Formula  Symmetry  Case  Theory  Remark  Result
dehydrated amorphous SiO$_2$ surface exposing strained silicon atoms and bearing 1.4 free OH groups per square nanometer  -  Si atom (bonded to 4 O) of intact adsorbed Si(OEt)4, coverage 0.69 per nm²  HSE06 ΔSCF on r2SCAN+rVV10 geometries  not checked against measurements; one small patch, and a learned potential made the glass; the surface is metastable, as it has a lower form; at best metastable, as a reacted form is lower  core-level Si 2p3/2 binding-energy shift (relative to Si bonded to 4 O in gaseous Si(OEt)4) 1.53 eV
Ni  #225  close-packed A-step edge (square microfacet) on the (111) face, unreconstructed, one layer high, from the vicinal (557) surface with terraces 12.0 Å wide, for the Ni atom with 7 neighbours within 2.94 Å  PBEsol  -  atomic shift from the bulk-truncated position perpendicular to the vicinal plane (positive toward the vacuum) -0.11 angstrom; average bond length change relative to bulk -1.8 %; occupied d-band center relative to the Fermi level -1.67 eV; atomic moment μ$_{at}$ 0.73 μ_B
polar orthorhombic ZrO$_2$ (space group Pca2_1) with 3.12% of the cations replaced by La and 3.12% by V  -  stress-free, one quasi-random Zr30LaVO64 cell  HSE06 on r2SCAN+rVV10 geometries  not checked against measurements  calculated E$_g$ (counting any defect levels) 3.23 eV
monoclinic HfO$_2$  -  Al–Li defect pair (Al$_{Hf}$–Li$_{i}$), charge +1, spin 1/2, about C1 symmetry, nucleus: O with 1 Al at 1.90 Å, 1 Li at 1.92 Å, 1 O at 2.17 Å and 2 Hf at 2.20 to 2.74 Å, with the most spin  r2SCAN on HSE06 geometries  -  ¹⁷O quadrupole coupling constant -8.15 MHz; Voronoi spin population of the atom 0.498 electrons